Calculated properties

Hf5MnFe4 in P4/mmm, (110) surface, 4.4 Å film; r2SCAN; average nearest-neighbour interatomic distance 2.558 Å; separation of the film's two opposite outermost atomic planes 2.548 Å; minimum distance between any two atoms 2.546 Å
RbAg3Se2 in C2/m, (110) surface, 8.3 Å film; HSE06; average nearest-neighbour interatomic distance 2.660 Å; separation of the film's two opposite outermost atomic planes 7.792 Å; minimum distance between any two atoms 2.476 Å
15R-ZnS, (112̄0) surface plane, 5.7 Å slab; r2SCAN; average nearest-neighbour interatomic distance 2.271 Å; separation of the film's two opposite outermost atomic planes 4.065 Å; minimum distance between any two atoms 2.239 Å
LaCuGa3 in I4mm, (100) surface, 4.2 Å film; r2SCAN; average nearest-neighbour interatomic distance 2.621 Å; separation of the film's two opposite outermost atomic planes 2.375 Å; minimum distance between any two atoms 2.481 Å
GeSSe in Pmm2, nanosheet, N = 2 layers; HSE06+D3; average nearest-neighbour interatomic distance 2.282 Å; thickness d from the bottommost to the topmost atom 8.957 Å; average layer-to-layer distance 6.048 Å
Ca₂Pd₃Sb₂ in C2/m, (100) surface plane, 9.9 Å slab; r2SCAN; average nearest-neighbour interatomic distance 2.810 Å; separation of the film's two opposite outermost atomic planes 8.206 Å; minimum distance between any two atoms 2.683 Å
PbSnS₂ in Pmmn, (100) surface plane, 6.2 Å slab; PBEsol; average nearest-neighbour interatomic distance 2.741 Å; separation of the film's two opposite outermost atomic planes 3.943 Å; minimum distance between any two atoms 2.632 Å
MgZn₂Te₃ in Cmc2₁, (110) surface plane, 12.8 Å slab; HSE06; average nearest-neighbour interatomic distance 2.649 Å; separation of the film's two opposite outermost atomic planes 12.47 Å; minimum distance between any two atoms 2.569 Å
Rh₂Pt in I4/mmm, (101) surface plane, 10.5 Å slab; r2SCAN; average nearest-neighbour interatomic distance 2.610 Å; separation of the film's two opposite outermost atomic planes 9.348 Å; minimum distance between any two atoms 2.564 Å
ordered InP₀.₅As₀.₅ in Pmc2₁, (010) surface plane, 14.6 Å slab; HSE06; average nearest-neighbour interatomic distance 2.569 Å; separation of the film's two opposite outermost atomic planes 12.80 Å; minimum distance between any two atoms 2.546 Å
LaRh₂Si₂N in I4/mmm, (100) surface plane, 4.0 Å slab; r2SCAN; average nearest-neighbour interatomic distance 2.053 Å; separation of the film's two opposite outermost atomic planes 2.318 Å; minimum distance between any two atoms 1.787 Å
Au4AgSn, (010) film, about 13 Å thick (on the ordered crystal's own axes), with Co for the outermost Au; PBEsol; average nearest-neighbour interatomic distance 2.628 Å; thickness d from the bottommost to the topmost atom 10.83 Å; distance from a substituted site to the nearest host atom in the film 2.470 Å